Calculations on the H interstitial paired with Ag on a lattice site in Si (silicon) (charge -1, Cs symmetry, local vibrational mode: the highest of 2, mainly a stretch of Si-H) with HSE06 at r2SCAN's lattice (remark: rough, as the stretch pulls hard on its neighbours) yield a harmonic mode frequency ω (64-site supercell, Brillouin zone sampled at one point) of 1894 cm⁻¹.

With r2SCAN+rVV10, we obtain for the band of the rock of CH2 bonded to C and N (mixed with the rock of CH3 bonded to C; the lower in wavenumber of 2 such; 2 modes per cell) at the reacting site after the step O-H* + Hf(NEtMe)4 → O-Hf(NEtMe)3* + HNEtMe on α-cristobalite SiO2(101) with 4.9 single silanols per nm² (1.6 nm² cell) (remark: such values missed their lab check in r2SCAN+rVV10; the product may have lower forms) an intensity-weighted band center in the harmonic approximation of 789 cm⁻¹ and a harmonic frequency with H replaced by D of 585 cm⁻¹.